Calculated properties

According to r2SCAN, Co6Zn3Si2Ge [#65] has a mean distance from Ge to its 8 nearest neighbours of 2.369 Å.